Crystal  Space group  System  Method  Change in volume [%]
CuGaOSe  R3m  at 6 GPa  GGA-PBEsol  -5.769